DFT results

Task: estimate the r2SCAN meta-GGA result for NaGa(TeO3)2 in Pbca.
Answer: distance to the next valence band 0.00 eV

Q: What does r2SCAN meta-GGA give for Sc2FeRu4RhB2 in No. 127?
A: The field gradient Vzz (Sc) is 2.59 ×10²¹ V/m², the field gradient's asymmetry (Sc) is 0.49, the quadrupole coupling size (Sc) is 13.8 MHz, the highest NQR line (Sc) is 2.89 MHz, the field gradient Vzz (Fe) is -0.87 ×10²¹ V/m² and the field gradient's asymmetry (Fe) is 0.00.

Task: estimate the r²SCAN+U result for FrMoF4 in No. 127.
Answer: net moment 0.00 μB/atom

Q: What does r2SCAN meta-GGA give for MoNi9Ge2 in No. 123?
A: The permittivity at 633 nm (ε1) is -8.1 and the permittivity at 633 nm (ε2) is 29.

Q: What does r²SCAN+U give for Na5MoO5 in No. 12?
A: The mean electron mass is 22.00 m_e.

Task: estimate the r²SCAN+rVV10 result for CuGa3As2Te2 in No. 115.
Answer: mean Bader basin volume (Cu) 16.3 Å³, mean Bader basin volume (Ga) 17.3 Å³, mean Bader basin volume (As) 29.3 Å³ and mean Bader basin volume (Te) 35.1 Å³

Task: estimate the r²SCAN+rVV10 result for CsTlNpTe3 in P21/m.
Answer: calculated band gap 0.00 eV

Task: estimate the r2SCAN meta-GGA result for TaCu3Zn2 in No. 123.
Answer: nearest neighbours (Cu–Zn) 2.52 Å and nearest neighbours (Ta–Cu) 2.73 Å